Within HSE06, the Ba<sub>Hf</sub>–Ta<sub>Hf</sub> complex in monoclinic hafnium dioxide (charge -2, spin 1/2, about C1 symmetry, nucleus: Hf with 7 O at 2.05 to 2.25 Å, 3.49 Å from the atom with the most spin) is found to have a net spin on the atom (in its Voronoi cell) of 0.003 electrons and a net d spin on the atom (in its PAW sphere) of 0.003 electrons. Within HSE06, Au on Si's site next to interstitial Li in diamond cubic Si (Fd-3m) (charge -1, spin 1/2, about C1 symmetry, nucleus: Si with 3 Si at 2.32 to 2.36 Å, 1 Au at 2.41 Å and 1 Li at 2.69 Å, 3.81 Å from the atom with the most spin) is found to have a net spin on the atom (in its Voronoi cell) of 0.069 electrons, a net s spin on the atom (in its PAW sphere) of 0.004 electrons, a net p spin on the atom (in its PAW sphere) of 0.022 electrons and a net d spin on the atom (in its PAW sphere) of 0.002 electrons. Phosphorus incorporated on the silicon sublattice adjacent to vanadium incorporated on the silicon sublattice in 4H-silicon carbide (4H polytype, charge +1, spin 1/2, on the quasi-cubic site of Si and the quasi-cubic site of Si, about C1 symmetry, nucleus: P with 4 C at 1.78 to 1.82 Å, part of the defect, 3.12 Å from the atom with the most spin) was studied in r²SCAN on HSE06 geometries, where its net spin on the atom (in its Voronoi cell) equals 0.013 electrons.